Computed values

compound	symmetry	case	experimental value	functional	remark	result
InGaBAl3N6	Cm, monoclinic	-	-	PBE	doubtful: the cells may differ in a second way, such as a distortion that only some of them made, so their differences needn't come from the stated change	calculated E_gap 2.0 eV
Y2Re4Si2BC	C2/m, monoclinic	-	-	PBE	-	calculated E_gap 0.0 eV
polar orthorhombic ZrO2	-	-	ZrO2 (phase not stated): band gap = 5.8 eV (indirect)	PBE	-	calculated E_gap 3.9 eV
Ti2CoAl3 (110)	P4mm, tetragonal	t_film = 4.1 Å	-	PBE	-	DOS near EF (about ±0.2 eV) 1.155 states/eV per atom
α-GeSe	Pnma	sheet, 2 layers	-	r²SCAN+rVV10	-	effective mass of electrons 0.18 m₀
argutite (GeO2)	-	(001) surface, t_film = 5.8 Å	-	PBE	-	IP 8.1 eV
AgCrSeTe (11-20)	R3m, rhombohedral	t_film = 6.5 Å	-	PBEsol	-	average nearest-neighbor distance ⟨dNN⟩ 2.440 Å; film thickness (nucleus to nucleus) 5.052 Å; min. internuclear distance 2.312 Å
rhombohedral Sb	R-3m, rhombohedral	-1% biaxial strain in the (0001) plane	unstrained Sb (A7, R-3m): a = 4.3, c = 11.24 Å (hexagonal axes)	PBEsol	-	a-axis lattice constant 4.281 Å; lattice parameter c 11.17 Å